## Si5C3SnGe in Cm
SCAN results
remark: doubtful: it includes the strain energy of another functional's geometry
energy of mixing from Si5C3Ge2 and Si5C3Sn2 in the Cm structure: 23.84 meV/atom